Calculated properties

A neutral S-on-Te antisite (site 1 of 3) in In8Te3Se4S (space group Pm) (32-atom cell, from the pure elements) was studied in DFT (PBEsol) (remark: doubtful: it includes the strain energy of another functional's geometry), where its formation enthalpy equals -0.48 eV.